Calculations on KIrTe2 in P-3m1 with rSCAN (remark: doubtful: it includes the strain energy of another functional's geometry) yield a formation enthalpy of -0.65 eV atom⁻¹.

Calculations on Pb3GeSn2S2Se4 in Amm2 with SevenNet-0 (machine-learned potential) yield a formation enthalpy of -0.46 eV atom⁻¹.

With PBEsol, we obtain for Rh2CuZn3 in Cmmm a formation enthalpy of -0.35 eV atom⁻¹.

With HSE06, we obtain for BaSrCd4In2Ga2 in Amm2 a formation enthalpy of -0.37 eV atom⁻¹.

With r2SCAN, we obtain for As2O2Te in I4/mmm (remark: doubtful) a formation enthalpy of -0.31 eV atom⁻¹.

Calculations on CdHfSb in P4/nmm with r2SCAN yield a formation enthalpy of -0.34 eV atom⁻¹.

With r2SCAN+rVV10, we obtain for ZrAl2Ge in I4/mmm a formation enthalpy of -0.49 eV atom⁻¹.

Calculations on AlSbSiS in P3m1 with r2SCAN+D3(BJ) yield a formation enthalpy of -0.41 eV atom⁻¹.

Calculations on Zr2Sn in P6_3/mmc with r2SCAN+SOC yield a formation enthalpy of -0.54 eV atom⁻¹.

With WC, we obtain for LaScO2S in P4mm a formation enthalpy of -3.17 eV atom⁻¹.

Calculations on HfTa2C3 in Immm with SevenNet-0 (machine-learned potential) yield a formation enthalpy of -0.80 eV atom⁻¹.

With PBEsol, we obtain for Ir6Zn3Al2Ga in Immm a formation enthalpy of -0.50 eV atom⁻¹.

Calculations on CdHg2Mn2O5 in R3m with r2SCAN+rVV10 (remark: doubtful: it includes the strain energy of another functional's geometry) yield a formation enthalpy of -1.09 eV atom⁻¹.

With SCAN+rVV10, we obtain for K4SiGeAs4 in I222 a formation enthalpy of -0.52 eV atom⁻¹.

Calculations on ScAlO3 in P21/m with SCAN (remark: doubtful: it includes the strain energy of another functional's geometry) yield a formation enthalpy of -3.65 eV atom⁻¹.

Calculations on BaSrTaNbO7 in P1 with r2SCAN yield a formation enthalpy of -3.14 eV atom⁻¹.

Calculations on YTaN2 in P6_3/mmc with RPA@r2SCAN yield a formation enthalpy of -1.58 eV atom⁻¹.

Calculations on YAl3N4 in Pmm2 with r2SCAN yield a formation enthalpy of -1.48 eV atom⁻¹.

Calculations on AuAlSeTe in I2_12_12_1 with r2SCAN yield a formation enthalpy of -0.44 eV atom⁻¹.

With r2SCAN, we obtain for Ni4In7Sn in P-43m a formation enthalpy of -0.19 eV atom⁻¹.

Calculations on NiCu4 in I4/m with PBEsol yield a formation enthalpy of 0.01 eV atom⁻¹.

Calculations on CsAcTeSe in R3m with PBEsol yield a formation enthalpy of -1.61 eV atom⁻¹.

With HSE06, we obtain for ZnAl2SnSb4 in I-42m a formation enthalpy of -0.20 eV atom⁻¹.

With rev-vdW-DF2, we obtain for Sr2CoIrIn4 in Amm2 (remark: doubtful: it includes the strain energy of another functional's geometry) a formation enthalpy of -0.30 eV atom⁻¹.

Calculations on FeCo4Pd in P3m1 with HSE06 yield a formation enthalpy of -0.17 eV atom⁻¹.

With PET-OMAD-S (machine-learned potential), we obtain for Sn4PbSe5 in I4/m a formation enthalpy of -0.46 eV atom⁻¹.

Calculations on Ag2In2Te3Se in C2 with r2SCAN yield a formation enthalpy of -0.41 eV atom⁻¹.

Calculations on SrPdAu4 in F-43m with WC yield a formation enthalpy of -0.38 eV atom⁻¹.

Calculations on Na3AuSe2 in R-3c with MS2 (remark: doubtful: it includes the strain energy of another functional's geometry) yield a formation enthalpy of -0.89 eV atom⁻¹.

Calculations on SrPdF6 in Fm-3m with SevenNet-l3i5 (machine-learned potential) yield a formation enthalpy of -2.29 eV atom⁻¹.

Calculations on Zn6Ta3VO16 in Cm with HSE06 yield a formation enthalpy of -2.15 eV atom⁻¹.

Calculations on Be2HgZn3O6 in P3m1 with HSE06 yield a formation enthalpy of -1.56 eV atom⁻¹.